We ran MACE-MPA-0 (machine-learned potential) on lead silicide (PbSi₅) (space group Fmm2) and found that its K_0 is 54 GPa. When Co₉B₂Ge₄ (space group I4̄2m) is calculated with SevenNet-0 (machine-learned potential), the K_0 is 188 GPa.